{"compound": "NbLu2NaO6", "space_group": "R3, No. 146", "method": "HSE03+SOC", "remark": "doubtful", "hole conductivity effective mass (directional harmonic mean) [mₑ]": 2.597}
{"compound": "Zn2Ba2Sb2O", "space_group": "P63/mmc, No. 194", "method": "r2SCAN+D3(BJ)-ATM", "hole conductivity effective mass (directional harmonic mean) [mₑ]": 0.142}
{"compound": "Mg2Na2PSb", "space_group": "P4mm, No. 99", "method": "AM05", "hole conductivity effective mass (directional harmonic mean) [mₑ]": 0.468}
{"compound": "Cd2GeTe4", "space_group": "I-4", "method": "DFT-r2SCAN", "hole conductivity effective mass (directional harmonic mean) [mₑ]": 0.238}
{"compound": "Zn2Cd3Te5", "space_group": "I-4m2, No. 119", "method": "r2SCAN+rVV10", "hole conductivity effective mass (directional harmonic mean) [mₑ]": 0.219}
{"compound": "Lu2S2BrI", "space_group": "Pmm2, No. 25", "method": "DFT (LDA)", "hole conductivity effective mass (directional harmonic mean) [mₑ]": 0.475}
{"compound": "TlSeS", "space_group": "P21/c, No. 14", "method": "MS-B86bl", "hole conductivity effective mass (directional harmonic mean) [mₑ]": 0.515}
{"compound": "In4PbP4Se", "space_group": "R3m, No. 160", "method": "r2SCAN+rVV10", "remark": "doubtful", "hole conductivity effective mass (directional harmonic mean) [mₑ]": 0.290}
{"compound": "AgBa2As", "space_group": "R-3m, No. 166", "method": "DFT-PBEsol", "remark": "doubtful: two programs disagree under PBEsol", "hole conductivity effective mass (directional harmonic mean) [mₑ]": 1.371}
{"compound": "Cd2MgS3", "space_group": "P3m1, No. 156", "system": "biaxially strained by +3.6% in the (0001) plane", "method": "DFT-PBEsol", "hole conductivity effective mass (directional harmonic mean) [mₑ]": 0.423, "ΔE vs. the undeformed cell [meV/atom]": 18.45, "mean in-plane normal stress in the tension-positive convention [GPa]": 3.473}
{"compound": "BiLaNa2Te2S2", "space_group": "P2/m, No. 10", "method": "DFT-HSE06", "remark": "doubtful", "hole conductivity effective mass (directional harmonic mean) [mₑ]": 0.492}
{"compound": "BaSr2Mg6N6", "space_group": "P-31m", "method": "DFT-PBEsol", "hole conductivity effective mass (directional harmonic mean) [mₑ]": 0.447, "modulus of rigidity (Hill average) [GPa]": 69.34, "Hill Young's modulus E_H [GPa]": 168.0, "highest Γ-point phonon frequency of the simulation cell [1/cm]": 504.0, "mixing enthalpy with respect to P-3m1 SrMg2N2 and P-3m1 BaMg2N2 [meV/atom]": 9.793, "VRH Poisson's ratio": 0.211}
{"compound": "NaC2O2", "space_group": "C2/m, No. 12", "method": "DFT-r2SCAN", "remark": "doubtful", "hole conductivity effective mass (directional harmonic mean) [mₑ]": 2.950}
{"compound": "NaLi2P", "space_group": "R3m", "method": "LDA+SOC", "remark": "doubtful", "hole conductivity effective mass (directional harmonic mean) [mₑ]": 0.384}
{"compound": "GaAlIn2Te3Se", "space_group": "Cm, No. 8", "method": "MS0", "hole conductivity effective mass (directional harmonic mean) [mₑ]": 0.412}
{"compound": "Mn2BeO3", "space_group": "Imm2, No. 44", "method": "DFT-r2SCAN", "remark": "not the ground state", "hole conductivity effective mass (directional harmonic mean) [mₑ]": 0.756, "largest on-site spin moment [μB]": 4.193}